DFT results

Calculations on BaAu2SnSeS3 (space group P1) with r2SCAN+rVV10 yield a vibrational free energy (50 K) of 27 meV/atom, a vibrational free energy (100 K) of 20 meV/atom, a vibrational free energy (200 K) of -7 meV/atom, a vibrational free energy (298 K) of -44 meV/atom, a vibrational free energy (600 K) of -202 meV/atom and a vibrational free energy (1000 K) of -469 meV/atom.